First-principles data

crystal  case  functional  remark  net GPC (Ir, 400 °C) [atoms/nm²]
thermal ALD of Ir on Ir(111) from Ir(acetylacetonate)(CO)2, followed by NH3  doses: 10 Pa for 2 s then 100 Pa for 10 s, with 5 s purges, acac: acetylacetonate  a mean-field microkinetic model on rev-vdW-DF2 (worse than guessing on published processes)  this model missed its lab check; the model has no sink for the precursor's carbon, so any that stays limits growth; unlimited, CVD-like growth from an endless supply of gas, with solid C favoured  12